First-principles data

Compound  Space group  System  Functional  Result
alpha-Al2O3  -  P replacing Al (P_{Al}), on 1 of 16 sublattice sites  r2SCAN meta-GGA  substitution energy E_sub 7.87 eV
Ti6Al2O  Fm-3m  neutral Ti vacancy, 36-atom cell  r2SCAN meta-GGA  computed energy gap between occupied and unoccupied states 0.000 eV